crystal & symmetry & theory & remark & calculated band gap [eV] \\
\hline
HfZrSe2Te2 & P-3m1 & DFT-HSE06 & - & 0.00 \\
dolomite-type BaB$_{2}$SnO$_{6}$ & - & DFT (LDA) & - & 3.82 \\
YSeF & P63/mmc & DD-r²SCANH & - & 3.13 \\
In$_{4}$BAs$_{2}$PSb$_{2}$ & Cm & DFT (LDA) & doubtful: the gap is so narrow that the bands may be crossed or inverted & 0.02 \\